Computed values

At the HSE06 hybrid DFT level, YKSSe (#160) shows a calculated band gap of 2.98 eV.
According to GFN1-xTB (tight binding), CdGa2O4 (P-42m) has a lowest optical phonon at the zone centre (negative if imaginary) of 55.98 cm⁻¹.
According to DFT-LDA, PbSn$_{2}$GeSe$_{2}$Te$_{2}$ (#6) ((001) plane strained biaxially by -0.8%) has a calculated smallest direct gap of 0.400 eV.
At the HSE06 hybrid DFT level, Al$_{3}$Mo (#123) shows a calculated band gap of 0.00 eV. Measurements on Al3Mo (phase not stated) find a band gap of 0 eV (metallic, no gap).
At the SCAN+rVV10 level, Mg2SnGeN4 (Pmn21) shows a mean electron effective mass of 0.19 m_e.
According to DFT-LDA, CoVSb (#216) (2.5 GPa) has a volume of 15.2 Å³/atom.
According to r2SCAN+D3(BJ)-ATM, NaSr2InI4Br2 (P1) has a static dielectric constant of 8.8.
At the DFT (PBEsol) level, Ba3In2P4 (C2/c) shows a volume of 29.2 Å³/atom.